DFT results

compound; system; functional; remark; length of the F–Xe bond [Å]; vertical position with respect to the top non-H surface atom prior to adsorption [Å]
bare monoclinic ZrO2(-111); F atom (bonded to Xe) of intact adsorbed XeF2, coverage 0.75 per nm²; r2SCAN+rVV10; at best metastable, as a reacted form is lower; 1.96; 3.1